DFT results

[DD-r²SCAN] ferroelectric orthorhombic HfO2, point defect Mg_Hf, overall spin moment 1 μB when the defect charge is +1, 0 μB when it is 0, metastable arrangement when it is 0 (remark: the same atoms are lower as another defect; such values missed their lab check): photon energy of vertical emission on electron capture at charge +1, if radiative = 4.01 eV, vertical optical ionization energy, electron to the conduction band, initial charge state 0 = 6.81 eV, E_em^vert (h⁺ capture, initial q = 0) = 0.07 eV, Franck-Condon photoionization energy for hole release from charge +1 = 2.87 eV
[HSE06] HfO4Zr [Pc], point defect La_Zr, spin-polarized, total moment 3 μB at charge state +2 and 2 μB at charge state +1 (remark: the same atoms are lower as another defect; the spin is unsure; such energies were too low in their lab check): photon energy of vertical emission on electron capture at charge +2, if radiative = 3.76 eV